Calculated properties

TbSCl (space group P2$_{1}$/c, no. 14) by hybrid DFT (HSE06) (remark: 4f levels left out) => computed least direct gap 3.75 eV
HoMnAl (space group Imma, no. 74) by DFT (r2SCAN) => density 6.96 g/cm³, energy above competing phases -17 meV/atom, states at Fermi level 0.79 per eV per atom
RbNb$_{4}$HO$_{5}$ (space group P4/mmm, no. 123) by G0W0 from r²SCAN => narrowing of the bands at the Fermi level by G0W0 from r2SCAN -3 %, occupied bandwidth by G0W0 from r2SCAN 8.77 eV, quasiparticle weight Z at the Fermi level by G0W0 from r2SCAN 0.657
C14 TiZn2 (space group P63/mmc), (10-10) surface by DFT (r2SCAN) => surface energy 1.79 J/m2
Zr$_{3}$GeN (space group Cmcm, no. 63) by DFT (r2SCAN) => bulk modulus 166 GPa
Cr$_{4}$SiS$_{8}$ (space group F-43m, no. 216) by r²SCAN+U, Reuss's bound at 300 K => Reuss bulk modulus at 300 K by r2SCAN+U 64.9 GPa
AgHg$_{2}$AlS$_{4}$ (space group I-42m, no. 121) by hybrid DFT (HSE06) => electronic permittivity 6.18, lowest optical vibration at Γ 30 cm⁻¹, highest vibration at Γ, with the longitudinal shift 450 cm⁻¹
chalcopyrite cadmium tin diarsenide (space group I-42d, no. 122) by Boltzmann equation in r²SCAN+rVV10 => share of the lattice thermal conductivity that is tunnelling between modes at 300 K by the Boltzmann equation in r2SCAN 1.61 %, mean width of the phonons, as a share of their frequency, at 300 K by the Boltzmann equation in r2SCAN 1.27 %
ordered BeTe$_{0.75}$Se$_{0.25}$ (space group I-42m, no. 121), temperature: 300 by DFT (r2SCAN) => lattice thermal conductivity along c at 300 K by the Boltzmann equation in r2SCAN 39.13 W/(m K)
Al4SnO8 (space group C2/m) by DFT (r2SCAN) => lattice thermal conductivity in its best direction at 300 K by the Boltzmann equation in r2SCAN 30.85 W/(m K)
CaTiGeO5 (space group C2/c) by MPB, on r²SCAN with the gap of HSE06 => shortest wavelength at which a waveguide's dispersion is anomalous 728 nm
Hf2Sb3Te (space group Pnnm) by r²SCAN+rVV10, for the best-conducting or the mean polarisation (remark: above a zero of ε1 at 0.37 eV that is too damped to count) => energy of the lowest plasmon for the best-conducting or the mean polarisation 17.40 eV